compound & case & theory & remark & result \\
\hline
clean TiN(100) surface & reaction C2H5S* + H2 → C2H6S + H* at a full inhibitor layer of diethyl sulfide (bound by Et2S → C2H5S* + C2H5*; 2.2 per nm²), 1.78 nm² surface unit cell & r²SCAN+rVV10 & this method missed its lab check on layers' densities and losses & activation barrier from the adsorbed state 0.57 eV; TS energy relative to separated reactants 0.43 eV; ΔE$_r$ for forming the adsorbed products from the non-interacting reactants 0.40 eV; reaction energy from the separated reactants to the separated products 1.62 eV; by-product desorption energy 1.22 eV \\
bare (110) face of tungsten & reaction Hf(NMe2)4 → C8H23HfN4* + H* (by C-H scission; Hf(NMe2)4 = tetrakis(dimethylamido)hafnium) at a full inhibitor layer of imidazole (bound by imidazole → C3H3N2* + ½ H2; 6.1 per nm²), 1.48 nm² surface unit cell & r²SCAN+rVV10 & not checked against measurements; from a constrained structure, not a true saddle; the inhibitors move aside, over an unknown barrier & TS energy relative to separated reactants 2.49 eV; activation barrier from the adsorbed state 3.24 eV; shift of the transition-state energy by the inhibitor, inhibited less uninhibited surface, each at its best site 6.11 eV \\
bare (0001) face of ruthenium & tricarbonyl(trimethylenemethane)ruthenium adsorbed on a full inhibitor layer of benzenethiol (bound by PhSH → C6H5S* + ½ H2; 1.9 per nm²), 1.57 nm² surface unit cell & r²SCAN+rVV10 & - & shortest distance from the molecule's O to an inhibitor's H 2.58 Å; h(Ru) of the precursor above the uppermost heavy atom of the unperturbed layer 3.7 Å; Bader charge of the adsorbate -0.02 e \\
methylated amorphous SiO$_2$ as a model for SiOCH, with 2.8 Si–CH$_3$ nm⁻² and 1.4 OH nm⁻² & reaction O-H* + Ir(MeCp)(chd) → O-Ir(chd)* + MeCpH (Ir(MeCp)(chd) = (1,3-cyclohexadiene)(methylcyclopentadienyl)iridium), 1.45 nm² surface unit cell & r²SCAN+rVV10 & this method missed its lab check on barriers; one patch of a glass that a learned potential made; the slab may have a lower form & activation barrier from the adsorbed state 1.57 eV; TS energy relative to separated reactants 0.76 eV \\
amorphous HfO2 with 6.7 OH per nm² & reaction O-H* + HfCl4 → O-HfCl3* + HCl at a full inhibitor layer of hexafluoroacetylacetone (enol) (bound by Hhfac + OH* → C5HO2F6* + H2O; 2.5 per nm²), less one molecule per cell,, 1.19 nm² cell, gas at 10 Pa & transition-state theory on HSE06-D3(BJ)//r²SCAN+rVV10 & not checked against measurements; one patch of a glass that a learned potential made; the reference layer relaxed to a lower form; with estimated vibrations & log10(net TOF / s⁻¹) at 150 °C, without competing reactions 1.6; log10(net TOF / s⁻¹) at 250 °C, without competing reactions 3.8; log10(net TOF / s⁻¹) at 350 °C, without competing reactions 4.1 \\
bare Cu(111) & HfCl4 adsorbed on a full inhibitor layer of butyltrihydroxysilane (bound by Si(nBu)(OH)3 → SiC4H11O3* + ½ H2; 5.4 per nm²), 1.48 nm² cell & r²SCAN+rVV10 & the reference layer relaxed to a lower form & shortest distance from the molecule's Hf to an inhibitor's H 3.16 Å; h(Hf) of the precursor above the uppermost heavy atom of the unperturbed layer 3.1 Å; Bader charge of the adsorbate 0.01 e \\